We ran EV93 on AgIn5S4Se4 [P-42m] (remark: doubtful) and found that its mean electronic relative permittivity is 6.098 and its long-wavelength refractive index (mean over directions) is 2.469.
When Ni5SbTe2 [I4/mmm] (at 8 GPa) is calculated with HSE06, the density of states within about 0.2 eV of the Fermi level is 0.423 states/eV per atom.